DFT results

Compound, Space group, System, Method, Remark, Result, experiment
monoclinic PtBaP2, "P2/m, No. 10", "Ni atom occupying a Pt lattice site, substitution level 1/8", HSE, -, ΔE_sub 0.97 eV, -
monoclinic RhCrV3Ta, "Pm, No. 6", -, r²SCAN, -, volume per atom 13.8 Å³ per atom, -
Ba3Mg2Cu2Sb4, P-3m1, "P substituting for Sb (4-fold site), 1 in 16", HSE, doubtful: it includes the strain energy of another functional's geometry, ΔE_sub -0.18 eV, -
tetragonal ordered In2.5Ga0.5S4, "I-4, No. 82", "neutral native Ga interstitial, 28-atom cell, μ_i = μ_i(pure element)", PET-MAD-S 1.6 (machine-learned potential), -, E_form 0.57 eV, -
1T-niobium disulfide, -, "Sb atom occupying a S lattice site, substitution level 1/18", r2SCAN+rVV10, doubtful: it includes the strain energy of another functional's geometry, ΔE_sub 2.12 eV, -
trigonal Al3Cu4Ag, "P3m1, No. 156", -, GAM, -, electronic DOS in a window of about ±0.4 eV centered on the Fermi energy 0.285 states/eV per atom, -
triclinic MoSnS2Se2, "P1, No. 1", -, HSE, -, electronic DOS in a window of about ±0.4 eV centered on the Fermi energy 0.236 states/eV per atom, -
cubic vanadium(001) slab, "Pm-3n, No. 223", 4.1 Å thin film, r2SCAN+D3(BJ)-ATM, -, E_vac − E_F 4.37 eV, "V (Im-3m): work function = 4.11 eV (approximate, photoelectric threshold)"
tetragonal CrBaS2, "P4/nmm, No. 129", "Cs atom occupying a Ba lattice site, substitution level 1/8", r2SCAN+rVV10, doubtful: it includes the strain energy of another functional's geometry, ΔE_sub 2.36 eV, -
monoclinic ordered Sn1.5Si1.5N4, "Pm, No. 6", -, r²SCAN, doubtful, directional harmonic mean hole mass ⟨1/m_h*⟩⁻¹ 2.189 m₀, -
hexagonal WPdP2, "P63/mmc, No. 194", "Se atom occupying a P lattice site, substitution level 1/16", SG4, -, ΔE_sub 0.61 eV, -
tetragonal CrGeO4, "I41md, No. 109", -, r²SCAN, -, C13 174.8 GPa; C33 524.2 GPa; C44 148.2 GPa; maximum spin magnetic moment on a single atom 1.899 Bohr magnetons; Poisson's ratio (Hill) 0.273; aggregate compressional wave velocity V_P 8.935 km/s, -
monoclinic Mo4V(100) slab, "C2/m, No. 12", 6.3 Å thin film, HISS, -, E_vac − E_F 4.09 eV, -
monoclinic Zn6MgO7, "Cm, No. 8", "neutral H at an interstitial site, 28-atom cell, μ_i = μ_i(pure element)", BEEF-vdW, doubtful: it includes the strain energy of another functional's geometry, E_form 1.98 eV, -
hexagonal tantalum diselenide, "P-6m2, No. 187", "C atom occupying a Se lattice site (site 1 of 4), substitution level 1/32", r2SCAN+D3(BJ), "doubtful: the cells may differ in a second way, such as a distortion that only some of them made, so their differences needn't come from the stated change", a-axis length 3.449 Å; c lattice constant 25.62 Å; ΔV/V (per-atom volumes) -0.182 %, -
tetragonal Cu3Ag4(100) slab, "I4mm, No. 107", 5.6 Å thin film, r²SCAN, "doubtful: the cells may differ in a second way, such as a distortion that only some of them made, so their differences needn't come from the stated change", electronic DOS in a window of about ±0.2 eV centered on the Fermi energy 0.296 states/eV per atom, -